crystal  symmetry  case  theory  result
Sc₆MoAs₂  #189  Mn replacing Sc (12-fold site), 1/18 substitution  r2SCAN meta-GGA  cell parameter a 7.253 Å; unit cell dimension c 4.023 Å; mean distance between the dopant and its 12 nearest neighbours 3.012 Å; relative change in volume per atom -1.371 %
InAl4P4Sb  Imm2  -  r2SCAN meta-GGA  cell parameter a 4.009 Å; b-axis lattice constant 4.032 Å; unit cell dimension c 28.46 Å; ρ 3.381 g/cm³; nearest-neighbor distance averaged over all atoms 2.431 Å; mean bond length at the In site for 4-fold coordination 2.638 Å
Y2NiN2  I4/mmm  -  r2SCAN meta-GGA  cell parameter a 3.448 Å; unit cell dimension c 12.00 Å; ρ 6.157 g/cm³; nearest-neighbor distance averaged over all atoms 2.053 Å; minimum nearest-neighbour distance 1.883 Å
HfTiSi  #157  Sc replacing Ti, 1/9 substitution  r2SCAN meta-GGA  cell parameter a 7.026 Å; unit cell dimension c 3.648 Å; mean distance between the dopant and its 4 nearest neighbours 2.654 Å; relative change in volume per atom 1.204 %
Pd₅Sn₇  #107  -  r2SCAN meta-GGA  cell parameter a 8.727 Å; unit cell dimension c 6.648 Å
Pd₄CuSn  #12  -  r2SCAN meta-GGA  cell parameter a 4.644 Å; b-axis lattice constant 8.752 Å; unit cell dimension c 4.623 Å; ρ 11.07 g/cm³; nearest-neighbor distance averaged over all atoms 2.706 Å; β (conventional cell) 103.9 degrees
Cu2GeS3  Imm2  As substituting for S (next to 3 Cu and 1 Ge), 1 in 15  r2SCAN meta-GGA  cell parameter a 3.736 Å; b-axis lattice constant 11.17 Å; unit cell dimension c 5.317 Å; mean distance between the dopant and its 4 nearest neighbours 2.329 Å; relative change in volume per atom 0.989 %
ordered PbS₀.₁₂₅Se₀.₃₇₅Te₀.₅  #166  As replacing Te (site 1 of 2), 1/8 substitution  r2SCAN meta-GGA  cell parameter a 8.894 Å; unit cell dimension c 21.83 Å; mean distance between the dopant and its 6 nearest neighbours 3.042 Å; relative change in volume per atom -1.641 %